SiSn (space group P63/mmc) was studied in GGA-PBE, where its average DOS within approximately ±0.2 eV of the Fermi level equals 0.501 states/eV per atom.

Within GGA-PBEsol, a freestanding sheet of Mo2SSe3 (remark: doubtful) is found to have an ionization potential (IP) of 5.3 eV.

Zn2SSe (space group P-4m2) (+2.4% uniaxial strain along [001]) was studied in PET-OMat-S (machine-learned potential), where its volume per atom equals 22 Å³/atom.

Co3TlN (space group Pm-3m) (spins ferromagnetic) was studied in GGA-PBE, where its net magnetization equals 0.6 μ_B/atom.

Zr3NbC4 (space group R-3m) (-2% biaxial strain in the (0001) plane) was studied in DFT-LDA, where its average DOS within approximately ±0.2 eV of the Fermi level equals 0.272 states/eV per atom.

Within GGA-PBE, Si7C4Ge3 (space group Cm) (+3% uniaxial strain along [001]) is found to have an average DOS within approximately ±0.4 eV of the Fermi level of 0.140 states/eV per atom, a strain energy of 5.823 meV/atom and a uniaxial normal stress (compression negative) of 4.864 GPa.

Within r²SCAN, CdGeS3 (space group R3m) is found to have an average DOS within approximately ±0.2 eV of the Fermi level of 0.389 states/eV per atom.

V2SeTe3 (space group P3m1) was studied in DFT-LDA (remark: doubtful: it includes the strain energy of another functional's geometry), where its enthalpy of formation equals -0.4 eV per atom.

Ta3NbC2N2 (space group P3m1) was studied in PET-OMat-S (machine-learned potential), where its stiffness matrix element C44 equals 33.24 GPa.

W2Se3Te (space group P3m1) was studied in rev-vdW-DF2, where its volume per atom equals 22 Å³/atom.

TiMoMn2 (space group Fm-3m) was studied in r²SCAN, where its calculated energy gap equals 0.0 eV.

Within PBE+U, Eu2Ru5Ga9 (space group I4/mmm) is found to have a net magnetization of 0.0 μ_B/atom.

InAl2PAs2 (space group I-4m2) (at 0.5 GPa) was studied in GGA-PBEsol, where its volume per atom equals 23 Å³/atom.

Within GFN1-xTB (tight binding), Si5Ge3 (space group P-43m) (-1.5% uniaxial strain along [110]) (remark: without LO-TO splitting) is found to have a highest optical phonon frequency at Γ of 421 cm^-1.

NbWS4 (space group P-6m2) (+4.5% biaxial strain in the (0001) plane) was studied in vdW-DF2 (remark: without LO-TO splitting), where its highest optical phonon frequency at Γ equals 376 cm^-1.

Mn3Cu3ZnAl5 (space group P4mm) (-1.6% uniaxial strain along [100]) was studied in PET-OMat-S (machine-learned potential), where its strain energy equals 1.637 meV/atom and its uniaxial normal stress (compression negative) equals -2.533 GPa.